Simulation summary

Within DFT-r2SCAN, LuS$_3$Y [Cmcm] is found to have an electron effective mass for density of states calculations of 0.60 m_e, a N$_C$ (300 K) of 1.2e+19 cm⁻³, a CB1–CB2 separation of 0.76 eV, a hole effective mass m$_h$* of 0.71 m_e, a hole DOS effective mass of 0.87 m_e and an effective density of states for holes at T = 300 K of 2e+19 cm⁻³.

ClINi [C2/m] was studied in r2SCAN+U+rVV10, where its magnetization M equals 0.00 Bohr magnetons per atom.